Calculated properties

K4AgAu3C8 (Fmmm) / hybrid DFT (HSE06) / calculated electronic band gap 3.21 eV
InGe6Te8 (R-3), sheet, 2 layers / DFT (r2SCAN) / calculated electronic band gap 0.00 eV
SrMgGa4 (P-6m2) / HISS / calculated electronic band gap 0.00 eV
SbVO4(001) surface (P2_1/c), film 5.2 angstroms in thickness / WC (remark: not the ground state) / calculated electronic band gap 1.61 eV
Sr2SnI6 (C2/m), sheet, 1L / r2SCAN+D3(BJ) / calculated electronic band gap 2.85 eV
V6W5Mo(001) surface (Immm), film 19.3 angstroms in thickness / hybrid DFT (HSE06) / calculated electronic band gap 0.00 eV
AlGeTe3 (P-31m), sheet, 2 layers thick / vdW-DF-cx / calculated electronic band gap 1.20 eV
Ru4Ir4Ni (I4/mmm), (001) surface, 5.6 Å film / hybrid DFT (HSE06) / calculated electronic band gap 0.00 eV
Cu2ZrSTe2 (C2/m) / DFT (PBEsol) (remark: doubtful: the gap is so narrow that the bands may be crossed or inverted) / calculated electronic band gap 0.09 eV
BiAs3(0001) surface (R-3m), film 3.7 angstroms in thickness / hybrid DFT (HSE06) / calculated electronic band gap 1.40 eV
Sr6S5Se (C2/m), (010) surface, 12.7 Å film / DFT (PBEsol) / calculated electronic band gap 2.04 eV
ZrTiC2(11-20) surface (R-3m), film 4.8 angstroms in thickness / DFT (r2SCAN) / calculated electronic band gap 0.00 eV